Computed values

| formula | case | method | remark | result |
|---|---|---|---|---|
| a 6-atom Ru cluster on monolayer 1T-HfS2 | lowest flat-lying form | r²SCAN+rVV10 | the flat form isn't level | shortest Ru-Ru bond length in the cluster 2.56 Å; shortest adsorbate–S(surface) distance 2.18 Å; q_B(cluster) 0.43 e; μ_spin(cluster), Hirshfeld 0.2 μB; cluster adhesion energy referenced to the unrelaxed gas-phase cluster in its supported shape (positive means bound) 12.61 eV |
| a 2-atom Ru cluster on Cu(100) | lowest flat-lying form | r²SCAN+rVV10 | - | shortest Ru-Ru bond length in the cluster 2.34 Å; shortest adsorbate–Cu(surface) distance 2.50 Å; q_B(cluster) -0.08 e; μ_spin(cluster), Hirshfeld 4.2 μB; cluster adhesion energy referenced to the unrelaxed gas-phase cluster in its supported shape (positive means bound) 6.31 eV |